Calculated properties

At the r²SCAN+rVV10 level, a free-standing (110) film of 8 cation layers cut from polar orthorhombic (Pca21) Hf0.5Zr0.5O2 (polar axis c, Hf and Zr in alternate planes, at +3% biaxial strain, bare) (remark: not checked against measurements) shows a mean Bader charge of the cations in cation layer 1, counted inward from the surface and averaged over the two faces of 2.59 e, a mean Bader charge of the cations in cation layer 2, counted inward from the surface and averaged over the two faces of 2.66 e, a mean Bader charge of the cations in cation layer 3, counted inward from the surface and averaged over the two faces of 2.67 e and a mean Bader charge of the cations in cation layer 4, counted inward from the surface and averaged over the two faces of 2.68 e.
At the r²SCAN+rVV10 level, a free-standing (101) film of 5 cation layers cut from tetragonal (P42/nmc) ZrO2 (indexed on a 3.6 × 3.6 × 5.2 Å cell, with 1 × (3 O replaced by 2 N) on each face per 45 Å² cell) (remark: not checked against measurements; it may have no barrier to the lower form; only metastable) shows an avg. cation Bader charge, cation layer no. 1 from higher-vacuum-level surface of 2.57 e, an avg. cation Bader charge, cation layer no. 2 from higher-vacuum-level surface of 2.65 e, an avg. cation Bader charge, cation layer no. 3 from higher-vacuum-level surface of 2.68 e, an avg. cation Bader charge, cation layer no. 4 from higher-vacuum-level surface of 2.63 e and an avg. cation Bader charge, cation layer no. 5 from higher-vacuum-level surface of 2.59 e.
According to r²SCAN+rVV10, a slab model of the monoclinic HfO2 (100) surface (P21/c, free-standing, 6 cation layers) (NH-for-O exchange at a coverage of 2 per 27 Å² on each surface) (remark: not checked against measurements) has a mean Bader charge of the cations in cation layer 1, counted inward from the surface and averaged over the two faces of 2.51 e, a mean Bader charge of the cations in cation layer 2, counted inward from the surface and averaged over the two faces of 2.60 e and a mean Bader charge of the cations in cation layer 3, counted inward from the surface and averaged over the two faces of 2.65 e.
At the r²SCAN+rVV10 level, C2/m β-Ga2O3 as a free-standing (001) film of 5 cation layers (indices based on a 12.2 × 3.0 × 5.8 Å unit cell, bare surfaces) (remark: not checked against measurements) shows an avg. cation Bader charge, cation layer no. 1 from higher-vacuum-level surface of 1.90 e, an avg. cation Bader charge, cation layer no. 2 from higher-vacuum-level surface of 1.96 e, an avg. cation Bader charge, cation layer no. 3 from higher-vacuum-level surface of 1.95 e, an avg. cation Bader charge, cation layer no. 4 from higher-vacuum-level surface of 1.93 e and an avg. cation Bader charge, cation layer no. 5 from higher-vacuum-level surface of 1.92 e.
At the r²SCAN+rVV10 level, a substrate-free cubic CeO2 film (Fm-3m fluorite phase, (111) orientation, 5 cation layers) (H2O coverage of 1 per 51 Å² on each side) (remark: not checked against measurements) shows a mean Bader charge of the cations in cation layer 1, counted inward from the surface and averaged over the two faces of 2.37 e, a mean Bader charge of the cations in cation layer 2, counted inward from the surface and averaged over the two faces of 2.39 e and a mean Bader charge of the cations in cation layer 3, counted inward from the surface and averaged over the two faces of 2.39 e.
At the r²SCAN+rVV10 level, a free-standing (11-20) film of 10 cation layers cut from wurtzite (P63mc) ZnO (bare) (remark: not checked against measurements) shows a mean Bader charge of the cations in cation layer 1, counted inward from the surface and averaged over the two faces of 1.22 e, a mean Bader charge of the cations in cation layer 2, counted inward from the surface and averaged over the two faces of 1.26 e, a mean Bader charge of the cations in cation layer 3, counted inward from the surface and averaged over the two faces of 1.26 e, a mean Bader charge of the cations in cation layer 4, counted inward from the surface and averaged over the two faces of 1.27 e and a mean Bader charge of the cations in cation layer 5, counted inward from the surface and averaged over the two faces of 1.27 e.
According to r²SCAN+rVV10, a free-standing (0001) film of 4 cation layers cut from hexagonal (P-3m1) La2O3 (indexed on a 3.9 × 3.9 × 6.1 Å cell, 2×2 cell, with 3 H2O taken up on each face per 53 Å² cell) (remark: not checked against measurements; the film left that phase as it relaxed, and what it became depends on the search; the phase may yet survive in DFT) has a mean Bader charge of the cations in cation layer 1, counted inward from the surface and averaged over the two faces of 2.14 e and a mean Bader charge of the cations in cation layer 2, counted inward from the surface and averaged over the two faces of 2.11 e.
According to r²SCAN+rVV10, an unsupported (100) nanosheet of 9 cation layers taken from cubic rock-salt GaN (Fm-3m) (clean surface) (remark: not checked against measurements) has a mean Bader charge of the cations in cation layer 1, counted inward from the surface and averaged over the two faces of 1.67 e, a mean Bader charge of the cations in cation layer 2, counted inward from the surface and averaged over the two faces of 1.71 e, a mean Bader charge of the cations in cation layer 3, counted inward from the surface and averaged over the two faces of 1.74 e, a mean Bader charge of the cations in cation layer 4, counted inward from the surface and averaged over the two faces of 1.73 e and a mean Bader charge of the cations in cation layer 5, counted inward from the surface and averaged over the two faces of 1.74 e.
According to r²SCAN+rVV10, an unsupported (110) nanosheet of 10 cation layers taken from cubic rock-salt MgO (Fm-3m) (2×2 in-plane cell, uptake of 5 HF per face per 50 Å²) (remark: not checked against measurements) has a mean Bader charge of the cations in cation layer 1, counted inward from the surface and averaged over the two faces of 1.69 e, a mean Bader charge of the cations in cation layer 2, counted inward from the surface and averaged over the two faces of 1.67 e, a mean Bader charge of the cations in cation layer 3, counted inward from the surface and averaged over the two faces of 1.67 e, a mean Bader charge of the cations in cation layer 4, counted inward from the surface and averaged over the two faces of 1.67 e and a mean Bader charge of the cations in cation layer 5, counted inward from the surface and averaged over the two faces of 1.67 e.
According to r²SCAN+rVV10, an unsupported (100) nanosheet of 6 cation layers taken from the θ polymorph of Al2O3 (C2/m) (clean surfaces, biaxial strain ε = -2%, indices of the 11.8 × 2.9 × 5.6 Å bulk cell) (remark: not checked against measurements) has a mean Bader charge of the cations in cation layer 1, counted inward from the surface and averaged over the two faces of 2.49 e, a mean Bader charge of the cations in cation layer 2, counted inward from the surface and averaged over the two faces of 2.50 e and a mean Bader charge of the cations in cation layer 3, counted inward from the surface and averaged over the two faces of 2.50 e.
At the r²SCAN+rVV10 level, a free-standing TiO2(100) thin film (rutile, P42/mnm, 6 cation layers) (2×2 in-plane cell, uptake of 3 HCl per face per 54 Å²) (remark: not checked against measurements; sensitive to the arrangement of H) shows an avg. cation Bader charge, cation layer no. 1 from higher-vacuum-level surface of 2.28 e, an avg. cation Bader charge, cation layer no. 2 from higher-vacuum-level surface of 2.35 e, an avg. cation Bader charge, cation layer no. 3 from higher-vacuum-level surface of 2.36 e, an avg. cation Bader charge, cation layer no. 4 from higher-vacuum-level surface of 2.36 e, an avg. cation Bader charge, cation layer no. 5 from higher-vacuum-level surface of 2.35 e and an avg. cation Bader charge, cation layer no. 6 from higher-vacuum-level surface of 2.28 e.